r2SCAN run on Hf2Zn2GeSi [C2/m] finished: adsorption energy of H by r2SCAN = -0.50 eV
r2SCAN run on monoclinic Mg1 O16 Si2 Ti3 V2 [P21/c] finished: density = 3.49 g/cm³, energy above competing phases = 87 meV/atom, cohesive energy = 6.23 eV/atom
r2SCAN run on cubic Ag1 As1 Ca1 S3 [P213] finished: formation energy = -0.93 eV per atom
r2SCAN run on rhombohedral Mg1 O6 Sr2 Te1 [R-3] finished: binding energy of a hydrogen-like donor = 44.2 meV, orbital radius of a hydrogen-like donor = 11.2 Å, static permittivity that screens a point charge = 14.6
r2SCAN+rVV10 run on Ta11Pd20Hg8 [Immm], (001) surface finished: surface energy = 0.42 J/m²
G0W0 with the Bethe-Salpeter equation (from r2SCAN) run on monoclinic Hf1 Mo1 O10 V2 [Pc] finished: energy of the lowest direct exciton by G0W0 and the Bethe-Salpeter equation = 3.16 eV, calculated binding energy of the exciton that the optical gap counts = 0.83 eV
r2SCAN+rVV10 run on hexagonal In1 S12 Se6 Ta1 W8 [P63/mmc] finished: bulk modulus = 37 GPa
r2SCAN run on hexagonal Cu1 Na5 P2 [P63/mmc] finished: magnetic moment = 0.00 μB per atom
r2SCAN run on hexagonal B3 In2 Ir6 Sb1 [P-62m] finished: volume = 15.0 Å³ per atom
r2SCAN run on tetragonal Ca9 O9 W2(001) [I4/mmm] finished: surface energy = 0.70 J/m²
HSE06 run on cubic CaSiO3 perovskite [Pm-3m] finished: calculated least direct gap = 6.93 eV
r2SCAN run on orthorhombic Ba16 O20 Ru3 [Immm] finished: bulk modulus = 86 GPa
r2SCAN run on TiTaVCo3Sn2Bi [Cm] finished: volume = 17.1 Å³ per atom
r2SCAN run on orthorhombic Ac2 Au1(112) [Pnma] finished: surface energy = 0.74 J/m²
r2SCAN+rVV10 run on tetragonal O5 Si1 Sr3(100) [P4/ncc] finished: surface energy = 1.21 J/m²
r2SCAN run on Hf2Mo3C5 [P63/mmc] finished: shear modulus = 218 GPa, Young's modulus = 530 GPa
band alignment (HSE06, as a correction to r2SCAN) run on Ho2MgGeO6 [P21/c], (11-2) surface, against: GaAs (remark: 4f levels left out) finished: barrier for electrons from GaAs by HSE06 = 2.53 eV, barrier for holes from GaAs by HSE06 = 2.82 eV, limiting barrier from GaAs by HSE06 at the most stable face = 2.53 eV
r2SCAN run on Ni15Ir8B6 [Fm-3m] finished: largest atomic moment = 1.02 μB, magnetisation = 0.38 T, size of the spin polarisation at Fermi level = 59 %
r2SCANh run on Co4Mn3CrS8 [P-4] finished: calculated band gap = 1.12 eV
HSE06 run on triclinic Ag2 F5 H3 I4 Rb4 [P1] finished: calculated band gap = 3.79 eV
r2SCAN+rVV10, with faces that a learned potential relaxed and DFT didn't run on KSn2Sb2 [R-3m] finished: formation energy of a 5 nm particle, from slabs that a learned potential relaxed and DFT didn't = -0.139 eV per atom
r2SCAN run on MgIn2 [I4/mmm], (001) surface, slab: large finished: adsorption energy of Cl by r2SCAN = -0.89 eV
r2SCAN run on hexagonal La1 Ni2 Rh3(21-31) [P6/mmm], no spin finished: work function = 4.09 eV
r2SCAN run on tetragonal Al1 Fe11 Y1 [P4/nmm] finished: volume = 13.7 Å³ per atom
r2SCAN run on Lu7InCr12O48 [C2] finished: bulk modulus = 75 GPa
an optimally tuned hybrid (PBE-based, with a spin-orbit correction) run on perovskite BaZrS3 [Pnma] finished: calculated excess of the least direct gap over the band gap, by the optimally tuned hybrid = 0.00 eV
r2SCAN run on Hf11Au6N6 [Cmcm] finished: volume = 15.2 Å³ per atom
HSE06 run on monoclinic Au1 O6 Sb1 Te1 [C2] finished: calculated least direct gap = 2.09 eV
r2SCAN run on Mg2Ni3Cu [R-3m], (01-15) surface, no spin finished: work function = 4.17 eV
HSE06 run on orthorhombic ordered In0.5Al0.5N [Pna21] finished: volume = 12.6 Å³ per atom
r2SCAN run on NbVCo2Si2 [P-4m2] finished: formation energy = -0.56 eV per atom
r2SCAN run on tetragonal Ru2 Si2 Th1 [I4/mmm] finished: root-mean-square Fermi velocity = 5.52 10⁵ m/s, plasma frequency along a = 3.59 eV, plasma frequency along b = 3.59 eV, plasma frequency along c = 5.93 eV